Simulation summary

compound; space group; method; mean atomic volume [Å³/atom]
Al3 Fe1 Si2; #60; r²SCAN; 14.2